First-principles data

GeSi₁₁ (#21) by TASK => calculated widest gap near the Fermi level 0.985 eV, calculated gap between filled and empty levels 0.985 eV
BaYF₅ (#15) by PBE0 => calculated widest gap near the Fermi level 10.34 eV, calculated gap between filled and empty levels 10.34 eV